Computed values

formula & space group & system & functional & remark & heat of formation [eV atom⁻¹] & experiment \\
\hline
AgAl₂S₄ & P4̄2m & - & DFT-PBEsol & - & -0.73 & - \\
TaRuCoAl₉ & R3 & - & PET-OMat-S (machine-learned potential) & - & -0.24 & - \\
FePdMn₂N & P4/mmm & - & DFT-PBEsol & - & -0.23 & - \\
Sc₃RhCu₂Al₃ & P6̄2m & - & hybrid DFT (HSE06) & doubtful: it includes the strain energy of another functional's geometry & -0.67 & - \\
CaBi₂HfO₆ & P6̄m2 & - & DFT-PBEsol & - & -2.11 & - \\
strontium metaniobate (SrNb₂O₆) & P3̄1m & - & SevenNet-0 (machine-learned potential) & - & -2.79 & - \\
Ag₇Cu & C2/m & - & DFT (r2SCAN) & - & 0.04 & - \\
HfZr₂S₂Te₃Se & P1 & - & DFT (r2SCAN) & doubtful: it includes the strain energy of another functional's geometry & -1.38 & - \\
YPdAu₄ & Cmcm & - & DFT (r2SCAN) & - & -0.56 & - \\
Nb₂Ir₃Zn & P4/mmm & - & vdW-DF-cx & doubtful: it includes the strain energy of another functional's geometry & -0.48 & - \\
Ca₃Ti₂O₇ & Imm2 & - & DFT-PBEsol & - & -3.20 & Ca3Ti2O7 (Cmc21): formation enthalpy = -3950.5 kJ/mol (298 K) \\
Zr₂Ta₂Ge₃ & C2/m & - & DFT-PBEsol & - & -0.45 & - \\
BaPd₄O₈ & R3̄m & - & DFT (r2SCAN) & - & -0.84 & - \\
CsK₅As₂ & P3m1 & - & hybrid DFT (HSE06) & doubtful: it includes the strain energy of another functional's geometry & -0.35 & - \\
YZrPt₂ & P4/mmm & - & SCAN+rVV10 & - & -1.31 & - \\
Ge5SSe3Te & R3m & - & GAM & doubtful: it includes the strain energy of another functional's geometry & 0.02 & - \\
Pt₄Al₅Ge & Cmmm & - & DFT-PBEsol & - & -0.67 & - \\
Al₂Si₂O₇ & P2₁/c & - & DFT (LDA) & doubtful: it includes the strain energy of another functional's geometry & -3.17 & Al2Si2O7 (metakaolinite): formation enthalpy = -3341 kJ/mol, or -3.1481 eV/atom (298 K) \\
Al₈PAs₅Sb₂ & R3m & - & WC & doubtful: it includes the strain energy of another functional's geometry & -0.37 & - \\
HfZrV6Ge4 & Amm2 & - & hybrid DFT (HSE06) & doubtful: it includes the strain energy of another functional's geometry & -0.56 & - \\
Pb₄GeS₄Se & R3m & - & MACE-MPA-0 (machine-learned potential) & - & -0.47 & - \\
In₂Fe₂STe₃ & P3m1 & - & vdW-DF-cx & doubtful: it includes the strain energy of another functional's geometry & 0.09 & - \\
MgNb₂B₆ & P6/mmm & - & DFT (r2SCAN) & - & -0.63 & - \\
TaNbMoS6 & Cm & - & SCAN & doubtful: it includes the strain energy of another functional's geometry & -1.07 & - \\
MgSn₂As₂ & R3̄m & - & hybrid DFT (HSE06) & - & -0.25 & - \\
TaNb₂SiC₄ & P3m1 & P3m1 order with 10% unlike pairs & hybrid DFT (HSE06) & doubtful: it includes the strain energy of another functional's geometry & 0.02 & - \\
gallium selenide (GaSe) & Fm3̄m & - & DFT (r2SCAN) & - & -0.39 & GaSe (phase not stated): formation enthalpy = -146.4 kJ/mol, or -0.7587 eV/atom (298 K) \\
Fe₆In₂N & P4/mmm & - & PET-OMat-S (machine-learned potential) & - & 0.06 & - \\
Al₂TeSe & Ima2 & - & TM & doubtful: it includes the strain energy of another functional's geometry & -0.25 & - \\
Pd₅Pt & P6̄2m & - & hybrid DFT (HSE06) & - & 0.03 & - \\
Mg₃HgTeSe₃ & Imm2 & - & hybrid DFT (HSE06) & - & -1.05 & - \\
Ca₄RhGa₃ & Pmm2 & - & LAK & doubtful: it includes the strain energy of another functional's geometry & -0.49 & - \\